Computed values

When a sulfur-for-nitrogen substitution next to a zirconium-for-aluminum substitution (S$_{\mathrm{N}}$–Zr$_{\mathrm{Al}}$) in wurtzite aluminum nitride (charge -1, spin 1/2, about C1 symmetry, nucleus: Al with 4 N at 1.86 to 1.96 Å, 2.68 Å from the atom with the most spin) is calculated with HSE06 hybrid DFT (remark: the ground state is unsure; the isotropic part lacks core polarization), the ²⁷Al isotropic hyperfine coupling constant is -6.36 MHz and the axial part b of the aluminum-27 hyperfine interaction (A∥ = A$_{iso}$ + 2b) is 2.58 MHz.

When a lead-for-aluminum substitution (Pb$_{\mathrm{Al}}$) in sapphire (aluminum oxide) (charge 0, spin 1/2, about C3 symmetry, nucleus: Al with 6 O at 1.82 to 1.99 Å, 2.95 Å from the atom with the most spin, mean of 3 alike) is calculated with DD-PBE0 on HSE06 geometries (remark: the isotropic part lacks core polarization), the ²⁷Al isotropic hyperfine coupling constant is -4.45 MHz and the axial part b of the aluminum-27 hyperfine interaction (A∥ = A$_{iso}$ + 2b) is 0.35 MHz.